Computed values

formula, space group, case, method, remark, result
aluminum arsenide, -, "Zn interstitial (Zn_i), ground-state configuration along the migration path", HSE06, a rival form or path lies close; not checked against measurements, relaxation volume in charge state 0 13.0 Å3
NbC, Fm-3m, "interstitial O, most stable site, O taken from O2 gas", r2SCAN+rVV10 on rescaled r2SCAN geometries, "not checked against measurements; the defect's cell may have distorted, which slightly raises its energy", solution energy E_sol excluding zero-point energy 1.28 eV; solution energy including r2SCAN zero-point energy 1.29 eV
rutile tin dioxide, -, "Cu interstitial (Cu_i), +2 charge state with 1 unpaired spin, without phonon-carrier scattering, isotropic average", PBEsol (partly with r2SCAN force constants) + T-matrix and Boltzmann transport, the same calculation in r2SCAN missed its lab check on dopants that give free carriers; the defect's scattering is probably a little low; leaves out scattering by the defect's spin or reorientation, critical defect density n_c for a 10% loss of lattice thermal conductivity (LTC) at 300 K 1.4e+19 cm⁻³; critical defect density n_c for a 50% loss of lattice thermal conductivity (LTC) at 300 K 2e+20 cm⁻³
"Si(NHSiH3)2(NH2)-NH2 + 2 HF reaction in water (Si–N cleavage, silicon nitride cluster model)", -, "3 additional explicit water molecules, 1 M preassociated etchant, associative pathway", ωB97M-V/C-PCM//B3LYP-D4, this method missed its lab check, "ΔG(separated reactants → reactant complex) at 25 °C -8.9 kJ/mol; ΔG_TS1 referenced to the separate reactants (Si–F bond making and H transfer, T = 25 °C) 12.2 kJ/mol; G(first intermediate, adduct) − G(separated reactants) at 25 °C -37.4 kJ/mol; free energy of the second transition state (2 hydrogen transfers) with respect to the isolated reactants at 25 °C -34.5 kJ/mol; free energy of intermediate 2 (an adduct) with respect to the isolated reactants at 25 °C -68.8 kJ/mol; ΔG‡ for Si-N bond cleavage via TS3 measured from the separated reactants at 25 °C -30.9 kJ/mol"